| compound | case | functional | remark | formation energy of absorbed fluorine from HF(g) with ½ H<sub>2</sub>(g) as byproduct (negative means exothermic) [eV] | ΔE relative to on-surface F [eV] |
|---|---|---|---|---|---|
| subsurface interstitial F under the Al-terminated Al3Ti(110) surface | 1.4 F atoms/nm², most stable site 2.15 to 5 Å deep | RPBE on rescaled rev-vdW-DF2 geometries | the same calculation in rev-vdW-DF2 missed its lab check on pure metals | 1.18 | 2.43 |